DFT results

formula; symmetry; case; theory; work function Φ [eV]
Ca4IrGa3; Pmm2; (001) surface, ending in Ca over Ga and Ga; DFT (r2SCAN); 2.66